Simulation summary

## hydrogen interstitial (H_i) in amorphous In-Zn oxide with In:Zn = 1:5, -1 charge state, H–In bond length 1.78 Å, shortest H···O distance 2.61 Å
r2SCAN results
remark: a learned potential made the glass; this method's wavenumbers just missed their lab check
highest harmonic wavenumber of H: 1551 cm-1
Bader charge of H: -0.41 e

## CH2NH* dissociation into CH2N* and H* on the Si-terminated C49-TiSi2(021) surface (a < c < b)
optB88-vdW//rev-vdW-DF2 results
remark: not checked against measurements; the surface itself rearranges
reaction energy (each species adsorbed separately): -0.24 eV